Computed values

Formula	Theory	Remark	Density [g/cm3]	Mean coordination number	Mean bond length [angstrom]	Energy of formation ΔEf [eV atom⁻¹]
Co78Si11Zr11 glass	r²SCAN	a learned potential made the glass	8.078	12.5	2.588	-0.0919